Within r2SCAN molecular dynamics, the recoil ejection of HfF from the surface of reconstructed bare monoclinic HfO₂(001) with O then replaced by 2 F at 0.9 per nm² (single trajectory, E_recoil = 23.85 eV, HfF with its bridging ligands kicked collectively along the outward normal, 6 Hf–O + 1 F–Hf bonds to the surface, Hf depth 1.42 Å below the top atom, cell area 1.06 nm², 0 K, leaving fragment = kicked atoms + ligands still attached − any lost) is found to have a perpendicular kinetic energy of the ejecting fragment, t = 315.27 fs of 0.90 eV.